Within PBEsol, a (0001)-oriented surface of yttrium oxide (Y2O3) (space group R-3c) (7.5 Å film) is found to have an ionization potential of 4.24 eV.
Within PBE, a (0 1 0)-oriented surface of Sb2STe2 (space group C2/m) (8.3 Å film) (remark: doubtful: the cells may differ in a second way, such as a distortion that only some of them made, so their differences needn't come from the stated change) is found to have an ionization potential of 5.00 eV.
The (11-20) surface of Pb2SSe (space group R-3m) (8.5 Å film) was studied in HSE06, where its ionization potential equals 5.02 eV.
Within r²SCAN, a (11-20)-oriented surface of Si2CGe (space group P3m1) (3.4 Å film) is found to have an ionization potential of 4.73 eV.
The (11-20) surface of InGa2PAs2 (space group P3m1) (6.2 Å film) was studied in PBE, where its ionization potential equals 5.10 eV.
Within PBEsol, a (1 0 0)-oriented surface of potassium copper sulfide (KCuS2) (space group Cmcm) (10.8 Å film) is found to have an ionization potential of 4.65 eV.
A (1 1 0)-oriented surface of lithium indium oxide (LiInO2) (space group I41/amd) (6.1 Å film) was studied in HSE06@PBE, where its ionization potential equals 6.67 eV.
A (11-20)-oriented surface of copper aluminum telluride (CuAlTe2) (space group R-3m) (4.0 Å film) was studied in PBEsol, where its ionization potential equals 5.22 eV.